First-principles data

Task: estimate the r²SCAN+rVV10 result for an m-ZrO2 (111) slab in vacuum (P21/c, 5 cation layers) (2 F in place of one O, substitution density 2 per 49 Å² on each surface) (remark: not checked against measurements).
Answer: change from the bulk in the spacing between cation layers 1 and 2 (counted from the surface, mean of both faces) 0.5 % and change from the bulk in the spacing between cation layers 2 and 3 (counted from the surface, mean of both faces) 0.0 %

Task: estimate the r²SCAN+rVV10 result for a free-standing (112) film of 8 cation layers cut from tetragonal (P42/nmc) HfO2 (indexed on a 3.6 × 3.6 × 5.2 Å cell, with 1 × (O replaced by 2 Cl) on each face per 36 Å² cell) (remark: not checked against measurements; it may have no barrier to the lower form; only metastable).
Answer: change from the bulk in the spacing between cation layers 1 and 2 (counted from the surface, mean of both faces) -6.9 %, change from the bulk in the spacing between cation layers 2 and 3 (counted from the surface, mean of both faces) 2.5 %, change from the bulk in the spacing between cation layers 3 and 4 (counted from the surface, mean of both faces) 0.7 % and change from the bulk in the spacing between cation layers 4 and 5 (counted from the surface, mean of both faces) -0.8 %